Computed values

Within HSE06, Al₃BP₂As₂ (space group Pmm2) is found to have a calculated energy gap of 1.41 eV.
Within MACE-MPA-0 (machine-learned potential), La₂PbTiO₆ (space group P4/mmm) is found to have a ΔE_f of -2.50 eV/atom.